Computed values

Pd8CdAu7Bi2 [Cm] by HSE06 -> calculated bandgap energy 0.00 eV